Calculated properties

We ran HSE06 on a complex of substitutional Cu on the Zn site and substitutional N on the O site in zincite (OZn) (charge 0, spin 1, about C1 symmetry, nucleus: Zn with 1 N at 1.96 Å and 3 O at 1.97 to 2.00 Å, 3.16 Å from the atom with the most spin) (remark: the isotropic part lacks core polarization) and found that its smallest-magnitude principal value of the ⁶⁷Zn hyperfine tensor is -8.46 MHz, its intermediate-magnitude principal value of the ⁶⁷Zn hyperfine tensor is -10.8 MHz and its ⁶⁷Zn HFC tensor eigenvalue of greatest magnitude is -12.5 MHz.
We ran HSE06 on a complex of substitutional Al on the Zn site and an In vacancy defect in GaInO₄Zn [P2/m, No. 10] (Ga and Zn ordered in rows, charge -1, spin 1/2, on the In site with 6 O at a mean 2.19 Å, about Cs symmetry, nucleus: Zn with 5 O at 1.96 to 2.22 Å, 2.02 Å from the atom with the most spin) (remark: the isotropic part lacks core polarization) and found that its smallest-magnitude principal value of the ⁶⁷Zn hyperfine tensor is -13.3 MHz, its intermediate-magnitude principal value of the ⁶⁷Zn hyperfine tensor is -18.8 MHz and its ⁶⁷Zn HFC tensor eigenvalue of greatest magnitude is -19.1 MHz.
We ran HSE06 on a complex of a B substitutional and a Zn substitutional in diamond cubic Si [Fd3̄m, No. 227] (charge 0, spin 1/2, about Cs symmetry, nucleus: Zn with 3 Si at 2.34 to 2.42 Å, part of the defect, 2.42 Å from the atom with the most spin) (remark: the ground state is unsure; probably depends on the cell's size; the isotropic part lacks core polarization) and found that its smallest-magnitude principal value of the ⁶⁷Zn hyperfine tensor is -4.27 MHz, its intermediate-magnitude principal value of the ⁶⁷Zn hyperfine tensor is -32.8 MHz and its ⁶⁷Zn HFC tensor eigenvalue of greatest magnitude is -38.3 MHz.